First-principles data

crystal  system  functional  remark  reaction enthalpy at 298 K [eV]
reaction Ru(acac)3(g) + 3/2 CH3CH(CH3)OH(g) → Ru(s) + 3/2 CH3C(CH3)O(g) + 6 C2H4(g) + 3 CO2(g)  acac: acetylacetonate  ωB97M(2) with measured sublimation enthalpies  the same calculation in ωB97M-V missed its lab check  3.26
the reaction MoO2Br2(g) + H2(g) → Mo(s) + O2(g) + 2 HBr(g)  -  CCSD(T) with measured sublimation enthalpies  -  4.58